First-principles data

r²SCAN+rVV10 gives a Cl atom (in ClF, which has no bond to the surface; bonded to F) of reacted ClF3 (split into ClF2 (on Hf) and F (on Hf)) on surface-hydroxylated m-HfO$_2$($\bar{1}$11) (2.3 OH_t and 2.3 OH_br per nm²) (adsorbed at an areal density of 0.76/nm²) (remark: other products may be lower) a r(Cl-F) of 1.70 Å and a z − z(top heavy atom of the adsorbate-free surface) of 1.3 Å.